Calculated properties

According to CCSD(T) with a fixed core hole on r2SCAN+rVV10 geometries, an S atom (bonded to C and S; one of 2 alike) of gaseous dimethyl disulfide (Me2S2) (isolated molecule) has a core-level S 2p3/2 binding-energy shift (relative to S bonded to 2 H in gaseous H2S) of -0.90 eV.

According to PBEsol ΔSCF on r2SCAN+rVV10 geometries, an S atom (bonded to 2 C, and to 2 Cu of the surface) of intact adsorbed Et2S on bare Cu(111) (coverage 1.14 per nm²) (remark: not checked against measurements) has a core-level S 2p3/2 binding-energy shift (relative to S bonded to 2 C in gaseous Et2S, after adding the adsorbate-free surface's work function) of 0.07 eV.

At the PBEsol ΔSCF on r2SCAN+rVV10 geometries level, an S atom (in F2S; bonded to 2 F, and to Ge of the surface) of reacted SF4 (split into F2S (on Ge) and 2 × F (on Ge)) on bare Ge(100) slab with p(2×2) dimer buckling (coverage 0.78 per nm²) (remark: not checked against measurements; other products may be lower; less sure, as electrons probably drifted into a level that the hole pulls down) shows a core-level S 2p3/2 binding-energy shift (relative to S bonded to 4 F in gaseous SF4) of -6.74 eV.

According to r2SCAN ΔSCF on r2SCAN+rVV10 geometries, an S atom (bonded to H and C, and to Ga of the surface; donating an H bond to O) of intact adsorbed EtSH on clean (010) surface of β-Ga$_2$O$_3$ (coverage 0.73 per nm²) (remark: not checked against measurements; the surface is metastable, as it has a lower form; at best metastable, as a reacted form is lower) has a core-level S 2p3/2 binding-energy shift (relative to S bonded to H and C in gaseous EtSH) of 0.49 eV, an initial-state part of the S 2p3/2 shift (relative to S bonded to H and C in gaseous EtSH) of 2.27 eV and a final-state (screening) part of the S 2p3/2 shift (relative to S bonded to H and C in gaseous EtSH) of -1.78 eV.